DFT results

DFT (LDA) predicts that polar orthorhombic (Pca21) ZrO2 with Si on 3.12% of the cation sites and Sn on 3.12% of the cation sites (stress-free, one quasi-random Zr30SiSnO64 cell, lowest unconstrained path found for polarization reversal in 32 formula units) (remark: not checked against measurements; the path passes a structure below both polar states) has an activation barrier for ferroelectric switching of 6.9 meV per formula unit.
DFT (LDA) predicts that wurtzite-structure ZnO with 8.33% cation-site occupancy by lanthanum and 4.17% charge-compensating metal-site vacancies (0 GPa, one Zn42La4O48 quasirandom supercell, lowest of the unconstrained ferroelectric switching paths found, 48 formula units) (remark: not checked against measurements) has an activation barrier for ferroelectric switching of 61.1 meV per formula unit.
DFT-PBEsol predicts that polar orthorhombic (Pca21) Hf0.5Zr0.5O2 with Sn on 6.25% of the cation sites ((111) film at -2% biaxial strain, one quasi-random Hf15Zr15Sn2O64 cell, uniform polarization reversal with the polar and spacer layers swapping roles) (remark: not checked against measurements) has an activation barrier for ferroelectric switching of 44.1 meV per formula unit, an energy offset of the reversed-polarization state from the starting state, without dopant migration of -0.3 meV per formula unit and a P_s = ΔP/2 along the c axis of 57.3 μC/cm².
HSE06 on r2SCAN+rVV10 geometries predicts that phosphorus-substituted Al0.75Sc0.25N in the wurtzite structure at an anion-site concentration of 4.17% (0 GPa, one Al36Sc12P2N46 quasirandom supercell, lowest of the unconstrained ferroelectric switching paths found, 48 formula units) (remark: not checked against measurements) has an activation barrier for ferroelectric switching of 74.7 meV per formula unit.
DFT (LDA) gives wurtzite AlN with Mg on 16.7% of the cation sites and Zr on 16.7% of the cation sites ((0001) film at +3% biaxial strain, one quasi-random Al32Mg8Zr8N48 cell, lowest unconstrained path found for polarization reversal in 48 formula units) (remark: not checked against measurements) an activation barrier for ferroelectric switching of 38.4 meV per formula unit.
DFT (LDA) predicts that polar Pca2₁ Hf0.5Zr0.5O2 containing Zn on 3.12% of cation sites together with compensating O-site vacancies on 1.56% of O sites ((001) layer, +2% biaxial strain, one quasi-random Zr16Hf15ZnO63 structure, lowest polarization-inversion path found with no constraint on the path, 32 formula units) (remark: not checked against measurements; the path passes a structure below both polar states; its saddle is one of uniform reversal) has an activation barrier for ferroelectric switching of 22.7 meV per formula unit.
r2SCAN+rVV10 predicts that Hf0.5Zr0.5O2 (polar orthorhombic, No. 29) doped with Sc and P on 3.12% and 3.12% of the cation sites respectively (stress-free, one SQS (Hf15Zr15ScPO64), homogeneous switching, polar layers become spacers and spacers become polar) (remark: not checked against measurements) has an activation barrier for ferroelectric switching of 88.6 meV per formula unit, an energy offset of the reversed-polarization state from the starting state, without dopant migration of -3.2 meV per formula unit and a P_s = ΔP/2 along the c axis of 47.7 μC/cm².
DFT (r2SCAN) gives B and Y co-doped wurtzite AlN (8.33% and 8.33% of cation sites, respectively) (zero stress, one Al40B4Y4N48 SQS supercell, coherent switching path through the planar layered-hexagonal structure) (remark: not checked against measurements) an activation barrier for ferroelectric switching of 280.5 meV per formula unit and an energy offset of the reversed-polarization state from the starting state, without dopant migration of -8.4 meV per formula unit.
HSE06 on r2SCAN+rVV10 geometries predicts that polar Pca2₁ Hf0.5Zr0.5O2 containing Ba on 3.12% of cation sites together with compensating O-site vacancies on 1.56% of O sites (Zr16Hf15BaO63 SQS (one configuration), (111) film strained biaxially by -1%, collective polarization reversal with role reversal of polar and spacer layers) (remark: not checked against measurements) has an activation barrier for ferroelectric switching of 55.6 meV per formula unit.
DFT (r2SCAN) predicts that polar Pca2₁ ZrO2 containing Zn on 3.12% of cation sites together with compensating O-site vacancies on 1.56% of O sites (Zr31ZnO63 SQS (one configuration), (111) film strained biaxially by +2%, collective polarization reversal with role reversal of polar and spacer layers) (remark: not checked against measurements) has an activation barrier for ferroelectric switching of 23.4 meV per formula unit, an energy offset of the reversed-polarization state from the starting state, without dopant migration of 11.0 meV per formula unit and a P_s = ΔP/2 along the c axis of 40.6 μC/cm².
DFT (LDA) predicts that polar orthorhombic (Pca21) HfO2 with In on 6.25% of the cation sites and compensating vacancies on 1.56% of the O sites ((111) film at +2% biaxial strain, one quasi-random Hf30In2O63 cell, uniform polarization reversal through the tetragonal structure) (remark: not checked against measurements; the tetragonal structure is distorted) has an activation barrier for ferroelectric switching of 48.3 meV per formula unit, an energy offset of the reversed-polarization state from the starting state, without dopant migration of -6.2 meV per formula unit and a P_s = ΔP/2 along the c axis of 48.5 μC/cm².
DFT (LDA) predicts that Hf0.5Zr0.5O2 (polar orthorhombic, No. 29) doped with Ba and W on 3.12% and 3.12% of the cation sites respectively (unstressed, one Hf15Zr15BaWO64 SQS, uniform polarization inversion, SA-type oxygen displacement across the cation planes, Pbcm structure on the path) (remark: not checked against measurements) has an activation barrier for ferroelectric switching of 131.1 meV per formula unit, an energy offset of the reversed-polarization state from the starting state, without dopant migration of 0.5 meV per formula unit and a P_s = ΔP/2 along the c axis of 66.5 μC/cm².
DFT-PBEsol gives polar orthorhombic (Pca21) HfO2 with Ca on 6.25% of the cation sites and compensating vacancies on 3.12% of the O sites ((111) film at 0% biaxial strain, one quasi-random Hf30Ca2O62 cell, lowest unconstrained path found for polarization reversal in 32 formula units) (remark: not checked against measurements) an activation barrier for ferroelectric switching of 29.2 meV per formula unit.
DFT-PBEsol predicts that Ca and Si co-doped wurtzite AlN (16.7% and 16.7% of cation sites, respectively) ((0001) layer, -1% biaxial strain, one quasi-random Al32Ca8Si8N48 structure, lowest polarization-inversion path found with no constraint on the path, 48 formula units) (remark: not checked against measurements) has an activation barrier for ferroelectric switching of 68.2 meV per formula unit.
r2SCAN+rVV10 predicts that polar orthorhombic (Pca21) Hf0.5Zr0.5O2 ((101) film at 0% biaxial strain, one quasi-random Hf16Zr16O64 cell, uniform polarization reversal through the tetragonal structure) (remark: not checked against measurements) has an activation barrier for ferroelectric switching of 63.6 meV per formula unit, a P_s = ΔP/2 along the c axis of 53.9 μC/cm² and a spontaneous polarization along the film normal of 38.8 μC/cm².
DFT-PBEsol predicts that polar orthorhombic (Pca21) HfO2 with Sc on 12.5% of the cation sites and compensating vacancies on 3.12% of the O sites ((001) film at +2% biaxial strain, one quasi-random Hf28Sc4O62 cell, uniform polarization reversal with the polar and spacer layers swapping roles) (remark: not checked against measurements) has an activation barrier for ferroelectric switching of 28.3 meV per formula unit, an energy offset of the reversed-polarization state from the starting state, without dopant migration of 24.2 meV per formula unit and a P_s = ΔP/2 along the c axis of 44.3 μC/cm².
DFT (LDA) gives the polar Pca2₁ phase of ZrO2 with 6.25 cat.% V and N on 3.12% of anion sites (unstressed, one Zr30V2O62N2 SQS, uniform polarization inversion, SA-type oxygen displacement across the cation planes, Pbcm structure on the path) (remark: not checked against measurements) an activation barrier for ferroelectric switching of 114.3 meV per formula unit, an energy offset of the reversed-polarization state from the starting state, without dopant migration of 0.3 meV per formula unit and a P_s = ΔP/2 along the c axis of 69.9 μC/cm².
DFT-PBEsol predicts that Hf0.5Zr0.5O2 (polar orthorhombic, No. 29) doped with Ba and Ta on 6.25% and 12.5% of the cation sites respectively (0 GPa, one Hf13Zr13Ta4Ba2O64 quasirandom supercell, lowest of the unconstrained ferroelectric switching paths found, 32 formula units) (remark: not checked against measurements; the saddle is unconfirmed) has an activation barrier for ferroelectric switching of 17.8 meV per formula unit.
r2SCAN+rVV10 predicts that wurtzite GaN doped with 8.33% In on the cation sites (film orientation (0001), biaxial strain +2%, one Ga44In4N48 SQS, switching path: uniform, via layered hexagonal) (remark: not checked against measurements) has an activation barrier for ferroelectric switching of 470.7 meV per formula unit, an energy offset of the reversed-polarization state from the starting state, without dopant migration of 0.0 meV per formula unit and a P_s = ΔP/2 along the c axis of 123.9 μC/cm².
DFT (LDA) gives Mg and Ti co-doped wurtzite AlN (8.33% and 8.33% of cation sites, respectively) (film orientation (0001), biaxial strain +1%, one Al40Mg4Ti4N48 SQS, switching path: uniform, via layered hexagonal) (remark: not checked against measurements) an activation barrier for ferroelectric switching of 213.2 meV per formula unit, an energy offset of the reversed-polarization state from the starting state, without dopant migration of 5.3 meV per formula unit and a P_s = ΔP/2 along the c axis of 123.9 μC/cm².
HSE06 on r2SCAN+rVV10 geometries gives Mg and Hf co-doped wurtzite AlN (16.7% and 16.7% of cation sites, respectively) ((0001) layer, -2% biaxial strain, one quasi-random Al32Mg8Hf8N48 structure, lowest polarization-inversion path found with no constraint on the path, 48 formula units) (remark: not checked against measurements) an activation barrier for ferroelectric switching of 64.5 meV per formula unit.
DFT (r2SCAN) gives polar orthorhombic (Pca21) Hf0.5Zr0.5O2 with Ce on 12.5% of the cation sites ((111) film at 0% biaxial strain, one quasi-random Hf14Zr14Ce4O64 cell, uniform polarization reversal with the polar and spacer layers swapping roles) (remark: not checked against measurements) an activation barrier for ferroelectric switching of 41.0 meV per formula unit, an energy offset of the reversed-polarization state from the starting state, without dopant migration of 5.0 meV per formula unit and a P_s = ΔP/2 along the c axis of 46.0 μC/cm².
HSE06 on r2SCAN+rVV10 geometries predicts that wurtzite GaN with Mg on 25% of the cation sites and Mo on 8.33% of the cation sites (stress-free, one quasi-random Ga32Mg12Mo4N48 cell, uniform polarization reversal through the layered hexagonal structure) (remark: not checked against measurements; an electronic state is unsure; a structure has almost no gap, so the k-mesh may be too coarse) has an activation barrier for ferroelectric switching of 267.8 meV per formula unit.
DFT (r2SCAN) gives HfO2 (polar orthorhombic, No. 29) doped with Al and Mo on 6.25% and 3.12% of the cation sites respectively (stress-free, one SQS (Hf29Al2MoO64), homogeneous switching, polar layers become spacers and spacers become polar) (remark: not checked against measurements) an activation barrier for ferroelectric switching of 23.0 meV per formula unit, an energy offset of the reversed-polarization state from the starting state, without dopant migration of 7.8 meV per formula unit and a P_s = ΔP/2 along the c axis of 40.8 μC/cm².